Computed values

Ni substituting for Al at the Σ3 (112)[1-10] symmetric tilt grain boundary in CsCl-type RhAl, substituting on the most open Al site, one solute atom per 0.87 nm² | DFT (r2SCAN) (remark: not checked against measurements) | segregation energy E<sub>seg</sub> (zero: solute substituting in bulk RhAl, negative: bound) 0.55 eV